Within DFT-PBEsol, Al solute atom at the [1-10]-axis Σ11 symmetric tilt CSL boundary on the (113) plane of fcc Cu (0.85 nm² per solute atom) (remark: only its sign in r2SCAN was checked against measurements) is found to have a Rice-Wang ΔW_sep per solute, most favorable free-surface site on either side of the fracture (< 0 embrittling) of 0.01 eV.
Within RPBE, Cl at the Σ3 (110) twist grain boundary in bcc Mo (one solute atom per 0.84 nm²) (remark: only its sign in r2SCAN was checked against measurements) is found to have a Rice-Wang ΔW_sep per solute, most favorable free-surface site on either side of the fracture (< 0 embrittling) of -5.39 eV.
Within DFT-PBEsol, Mg solute at the Σ7(21-30)[0001] STGB in hcp Ru (0.61 nm² per solute atom) (remark: only its sign in r2SCAN was checked against measurements; the host has moments that may be an artifact) is found to have a Rice-Wang ΔW_sep per solute, most favorable free-surface site on either side of the fracture (< 0 embrittling) of -0.94 eV.
Within DFT-PBEsol, Mn solute at the Σ9(221)[1-10] STGB in fcc Ir (0.89 nm² per solute atom) (remark: only its sign in r2SCAN was checked against measurements) is found to have a Rice-Wang ΔW_sep per solute, most favorable free-surface site on either side of the fracture (< 0 embrittling) of -0.11 eV.